DFT (r2SCAN) predicts that V6Mo5Ir in Immm has a formation energy per atom of -0.27 eV atom⁻¹.